First-principles data

18R-ZnS, starting from R3m structure 1; PET-OMAD-S (machine-learned potential); formation enthalpy -0.83 eV per atom; vs expt.: ZnS (sphalerite, F-43m): formation enthalpy -204.1 kJ/mol (298.15 K)
InBNP in Cm; PET-OMat-S (machine-learned potential) (remark: doubtful: it includes the strain energy of another functional's geometry); formation enthalpy 0.29 eV per atom